Calculated properties

Within PW6B95-D3(BJ)//ωB97X-D3(BJ), the gas-phase oxidative addition IrCl3 + HCl → IrHCl4 (remark: the same calculation in ωB97M-V missed its lab check on activation energies; strong spin-orbit coupling is left out) is found to have a ΔH‡(298 K) relative to separated reactants on the triplet surface of -4.3 kJ/mol.
the gas-phase reaction between MoOCl4 and N2H4 yielding the addition product Mo(NH2NH)(OH)Cl4 was studied in r²SCAN-D4//ωB97X-D3(BJ) (remark: not checked against measurements), where its activation enthalpy ΔH‡ at 298 K for the singlet pathway from isolated reactants equals 25.4 kJ/mol.
the gas-phase reaction SiMe3(NMe2) + H2O → SiMe3(OH) + HNMe2 was studied in CCSD(T)//PBE0-D3(BJ) (remark: not checked against measurements; the barrier from the reactants' complex may be much higher), where its Δ‡H (one step, 298 K, from separated reactants) equals 82.7 kJ/mol.
Within CCSD(T)//PBE0-D3(BJ), the gas-phase reaction Si(nBu)(NMe2)3 → SiH(NMe2)3 + C4H8 (C4H8: 1-butene) (remark: not checked against measurements) is found to have an enthalpy of activation at 298 K (one step) of 339.0 kJ/mol.
the gas-phase reaction Ru(EtCp)2 + H2O → Ru(EtCp)(OH) + EtCpH was studied in r²SCAN-D4//PBE0-D3(BJ) (remark: not checked against measurements; the saddle lies below the separated products; the barrier from the reactants' complex may be much higher), where its Δ‡H (one step, 298 K, from separated reactants) equals 167.2 kJ/mol.
Within r²SCAN-D4//ωB97X-D3(BJ), the homogeneous gas reaction in which Co(CO)3 oxidatively adds HI to afford CoHI(CO)3 (remark: the same calculation in ωB97M-V missed its lab check on activation energies) is found to have a ΔH‡ (298 K, doublet path, vs. separated reactants) of -33.4 kJ/mol.
Within ωB97M(2)//PBE0-D3(BJ), the gas-phase reaction PH2(OMe) → PH + MeOH (remark: not checked against measurements; the products need a change of spin) is found to have an enthalpy of activation at 298 K (one step) of 267.4 kJ/mol.
the gas-phase reaction CH3C(O)OH + cyclo[OSiH2OSiH2] → CH3C(O)OSiH2OSiH2OH (second reactant: a molecular model of a siloxane ring of two Si; surface modeled: silica) was studied in PW6B95-D3(BJ)//ωB97X-D3(BJ) (remark: not checked against measurements), where its activation enthalpy ΔH‡ at 298 K for the singlet pathway from isolated reactants equals -30.1 kJ/mol.
the gas-phase silylation SiH2I2 + Si2H6 → SiH3SiHI2 + SiH4 was studied in ωB97M-V//ωB97X-D3(BJ) (remark: not checked against measurements), where its activation enthalpy ΔH‡ at 298 K for the singlet pathway from isolated reactants equals 242.3 kJ/mol.
Within r²SCAN-D4//ωB97X-D3(BJ), MoO2Cl2 + SiH2Cl2 → MoH(O)2Cl + SiHCl3 (gas-phase ligand exchange) (remark: not checked against measurements) is found to have an activation enthalpy ΔH‡ at 298 K for the singlet pathway from isolated reactants of 96.7 kJ/mol.
Within PBE0-D3(BJ), the gas-phase reaction Ga(Me-amd) + H2O → Ga(OH) + HMe-amd (Me-amd: N,N'-dimethylacetamidinato) (remark: not checked against measurements; the saddle lies below the separated products; the reactants first form a complex; the barrier from the reactants' complex may be much higher) is found to have a Δ‡H (one step, 298 K, from separated reactants) of -25.3 kJ/mol and an Eyring activation entropy of one step at 298 K and 1 bar, with separated reactants as reference of -166 J/(mol K).
the gas-phase protolysis Rh(cod)Cp + HCl → Rh(cod)Cl + CpH (cod: 1,5-cyclooctadiene) was studied in ωB97M-V//ωB97X-D3(BJ) (remark: this method missed its lab check on activation energies), where its activation enthalpy ΔH‡ at 298 K for the singlet pathway from isolated reactants equals 83.2 kJ/mol.